First-principles data

trigonal Zn2STe (P3m1, #156), -2% biaxial strain parallel to (0001) | DFT-PBEsol | lattice constant a: 3.955 Å | lattice constant c: 6.724 Å | density: 5.295 g/cm³ | mean distance to the nearest neighbour: 2.382 Å | shortest distance from Te to its first shell of neighbours: 2.543 Å | longest distance from Te to its first shell of neighbours: 2.625 Å
wurtzite GeC, -1% biaxial strain parallel to (0001) | DFT-PBEsol | lattice constant a: 3.196 Å | lattice constant c: 5.324 Å | density: 5.968 g/cm³ | mean distance to the nearest neighbour: 1.965 Å | shortest distance from C to its first shell of neighbours: 1.965 Å | longest distance from C to its first shell of neighbours: 1.987 Å
hexagonal SiC (P-6m2, #187) | rev-vdW-DF2 | lattice constant a: 3.102 Å | lattice constant c: 6.617 Å | density: 2.415 g/cm³ | mean distance to the nearest neighbour: 1.791 Å | shortest distance from Si to its first shell of neighbours: 1.791 Å | longest distance from Si to its first shell of neighbours: 1.791 Å; vs experimental value: SiC (moissanite (hexagonal), P63mc): density = 3.2 g/cm³
wurtzite AlN | DFT-PBEsol | lattice constant a: 3.114 Å | lattice constant c: 4.984 Å | density: 3.253 g/cm³ | mean distance to the nearest neighbour: 1.891 Å | shortest distance from N to its first shell of neighbours: 1.891 Å | longest distance from N to its first shell of neighbours: 1.904 Å; vs experimental value: a = 3.11, c = 4.97 Å (wurtzite), density = 3.3 g/cm³ (ceramic, AlN > 97%)
rock salt SrSe, at 6 gigapascals | DFT-PBEsol | lattice constant a: 5.990 Å | density: 5.148 g/cm³ | mean distance to the nearest neighbour: 2.995 Å | shortest distance from Se to its first shell of neighbours: 2.995 Å | longest distance from Se to its first shell of neighbours: 2.995 Å | change in volume: -9.989 %; vs experimental value: SrSe (Fm-3m) at ambient pressure: density = 4.54 g/cm³; SrSe (cF8, Fm-3m) at ambient pressure: a = 6.23 Å
CsCl-type AlRh, -0.5% axial strain in the [111] direction | DFT-PBEsol | lattice constant a: 2.970 Å | density: 8.236 g/cm³ | mean distance to the nearest neighbour: 2.561 Å | shortest distance from Rh to its first shell of neighbours: 2.561 Å | longest distance from Rh to its first shell of neighbours: 2.575 Å | mean transverse strain: 0.130 %; vs experimental value: unstrained AlRh (CsCl type, Pm-3m): a = 2.98 Å; unstrained AlRh (Pm-3m): density = 8.1 g/cm³ (X-ray)
rock salt HfC (Fm-3m, #225), at 4 gigapascals | DFT-PBEsol | lattice constant a: 4.582 Å | density: 13.15 g/cm³ | mean distance to the nearest neighbour: 2.291 Å | shortest distance from C to its first shell of neighbours: 2.291 Å | longest distance from C to its first shell of neighbours: 2.291 Å | change in volume: -1.505 %; vs experimental value: HfC (B1 (NaCl), Fm-3m) at ambient pressure: a = 4.636 Å (MC_x); HfC (cubic, Fm-3m) at ambient pressure: density = 12.76 g/cm³ (theoretical density)
tetragonal Al2PAs (P-4m2, #115), +4.5% biaxial strain parallel to (001) | DFT-PBEsol | lattice constant a: 4.118 Å | lattice constant c: 5.297 Å | density: 2.955 g/cm³ | mean distance to the nearest neighbour: 2.435 Å | shortest distance from P to its first shell of neighbours: 2.421 Å | longest distance from P to its first shell of neighbours: 2.421 Å